the reaction Zn(C2H5)2* → Zn(C2H5)* + C2H5* on Ir(111) precovered with 1.9 hfac per nm², 1.61 nm² cell, hfac: hexafluoroacetylacetonate
functional: harmonic transition-state theory on RPBE//rev-vdW-DF2
remark: may be too fast, as any rise to the separated fragments isn't counted; further bonds break past the saddle; the reactant is unbound in this method, so this means little
log10 k_fwd (s⁻¹) at 200 °C: 12.2
log10 k_fwd (s⁻¹) at 300 °C: 12.2
log10 k_fwd (s⁻¹) at 400 °C: 12.2

scission of surface-bound HCOOH into surface-bound HCO and OH on Mo(321) predosed with I to 5.4 atoms/nm², lateral cell area: 1.11 nm²
functional: rev-vdW-DF2
remark: this method missed its lab check on clean surfaces' barriers; the layer rearranges into a higher form than its reference, and a lower one may exist; any barrier to entering the layer is left out
apparent activation barrier, referenced to the gas-phase reactant: -0.15 eV

anatase-type TiO2 with Ti-site co-doping by 1 Ga and 1 V per 16 formula units, lowest-energy configuration found, relaxed to zero stress, space group P1, parent anatase axes with a ≤ b, single domain at 0 K and constant strain
functional: LDA
remark: the same calculation in r2SCAN+rVV10 missed its lab check; seems to include a switch that may be irreversible; the cell is polar, so this may be a frozen ferroelectric's response
effective k value along a over ±1 MV/cm: 84.8
P_ind at 1 MV/cm along the less polarizable of +a and −a: 4.46 μC cm⁻²
energy-storage density W at E = 1 MV/cm (E ∥ a, stiffer sense): 2.18 J/cm³
induced polarization along the a axis at 1 MV/cm for the softer field polarity: 10.39 μC cm⁻²
energy storage density (ESD) at 1 MV/cm in the softer of the ±a directions: 2.66 J/cm³

wurtzite AlN, complex of scandium at the aluminum position and a native nitrogen interstitial, charge -1, atom: Sc with 5 N at 2.05 to 2.11 Å, part of the defect
functional: r2SCAN ΔSCF
remark: such values missed their lab check, which had only other elements
Sc 2p core-level shift with respect to Sc_Al in the 0 charge state: -1.30 eV
initial-state contribution to the Sc 2p core-level shift relative to substitutional Sc on the Al site in charge state 0: -1.23 eV
Sc 2p XPS shift due to final-state effects (referenced to scandium substituting for aluminum in the 0 charge state): -0.07 eV

zinc-blende GaAs (F-43m), interstitial W, net spin 1 μB at charge +1 and 0 μB at charge 0
functional: HSE06
remark: such energies were too low in their lab check
vertical luminescence energy for conduction-band electron capture, initial defect charge +1: 0.24 eV
vertical photoionization energy for electron emission from charge state 0: 0.59 eV
vertical emission energy for radiative capture of a hole by the defect in charge state 0: 0.76 eV
vertical hole photoionization energy of the defect in charge state +1: 1.11 eV

Si0.5Ge0.5(100) slab with one Si-bound OH and one Ge-bound H per dimer, alternating between the two sides of the row, N atom (in C11H24N3Zr; bonded to H, 2 C and Zr) of reacted ZrCp(NMe2)3 (turned into C11H24N3Zr (with H from the slab, on O)), coverage 0.82 × 10¹⁴ cm⁻²
functional: HSE06 ΔSCF on r2SCAN+rVV10 geometries
remark: not checked against measurements; one random arrangement of the alloy; other products may be lower
ΔE_B N 1s relative to ZrCp(NMe2)3 in the gas phase, N with 2 C and Zr neighbours, averaged over 3 atoms: 1.70 eV

gaseous Se(OH)(OtBu), name: (tert-butoxo)(hydroxo)selenium
functional: CCSD(T)//ωB97X-D3(BJ)
remark: not checked against measurements
IE_v: 8.59 eV
adiabatic IP: 8.15 eV
EA (adiabatic): 0.70 eV
VDE (anion): 2.65 eV

chlorinated α-Al2O3(0001) (5.1 nm⁻² terminal Cl, 5.1 nm⁻² μ-OH), reaction O-H* + SiH2(NEt2)2 → O-SiH2(NEt2)* + HNEt2 (first ligand exchange), lateral cell area of 1.37 nm²
functional: HSE06-D3(BJ)//r2SCAN+rVV10
remark: not checked against measurements
adsorption energy before reaction (negative if bound): -0.61 eV
reaction energy ΔE, separated reactants → separated products: 0.26 eV
reaction energy for the lowest-energy site found, between separated reactants and separated products: -0.52 eV
reaction energy to the adsorbed product state, referenced to the separated reactants, before desorption: -0.10 eV
ΔE_des of the gaseous product: 0.36 eV

gas-phase reaction MoCp2 + Si(OOH)(OSiH3)3 → MoH(OOSi(OSiH3)3)Cp2, second reactant: a molecular model of a hydroperoxide; surface modeled: silica
functional: PBE0-D3(BJ)//ωB97X-D3(BJ)
remark: not checked against measurements
Δ‡H at 298 K (singlet PES, referenced to separated reactants): 9.1 kJ mol⁻¹

Ru (P6_3/mmc, no. 194), Al_Ru–P_Ru defect pair, 96-site supercell, pair separation 3.81 Å, lattice-site separation 3.79 Å, 4 common host neighbors
functional: RPBE on rescaled r2SCAN geometries
remark: the same calculation in r2SCAN missed its lab check on indium's pairs in Cu and Ag; the interaction reaches far, so further shells and periodic images may matter
E_bind (> 0 attractive, < 0 repulsive): -0.004 eV

InMe3 adsorbed on Pt(111), with a quarter layer of O in fcc hollows (2×2), associative (non-dissociative) adsorption at 0.94 nm⁻²
functional: r2SCAN+rVV10 in VASP
remark: not checked against measurements; at best metastable, as a reacted form is lower in r2SCAN+rVV10
E_ads (negative for stable adsorption): -1.14 eV

TiC (Fm-3m, no. 225), gallium at the carbon position
functional: PBEsol on r2SCAN geometries
remark: not checked against measurements
solution energy of Ga relative to bulk Ga and diamond: 3.47 eV